Computed values

[GGA-PBEsol] LaLuTi2O6 (space group I-42m): average volume per atom = 11 Å³/atom
[r²SCAN] Al3AsSb2 (space group P3m1), +3% biaxial strain in (11-20), no Poisson relaxation (remark: doubtful: it includes the strain energy of another functional's geometry): strain energy per atom = 36.44 meV/atom